Simulation summary

Crystal & Space group & System & Functional & Remark & Result \\
\hline
orthorhombic FeCoPt3PdNi2 & Pmm2, orthorhombic & (1,1) superlattice & SevenNet-0 (machine-learned potential) & - & shear modulus (VRH average) 56.80 GPa; polycrystalline Young's modulus (Hill) 155.2 GPa; highest phonon frequency at q = 0 for the cell used in the calculation 207.6 cm-1 \\
Cd3HgS2Te2 & P3m1 & - & LDA & doubtful & shear modulus (VRH average) 12.77 GPa; polycrystalline Young's modulus (Hill) 35.42 GPa; elastic stiffness coefficient c11 68.08 GPa; elastic stiffness coefficient c12 48.11 GPa; elastic stiffness coefficient c13 37.15 GPa; elastic stiffness coefficient c33 87.13 GPa \\
orthorhombic In2AlAs2Sb & Imm2, orthorhombic & - & PET-OMat-S (machine-learned potential) & - & shear modulus (VRH average) 25.76 GPa; polycrystalline Young's modulus (Hill) 65.67 GPa; highest phonon frequency at q = 0 for the cell used in the calculation 316.4 cm-1 \\
trigonal Hg2Zn2TeSSe2 & P3m1, trigonal & (3,3) superlattice & SevenNet-l3i5 (machine-learned potential) & - & shear modulus (VRH average) 14.55 GPa; polycrystalline Young's modulus (Hill) 39.36 GPa \\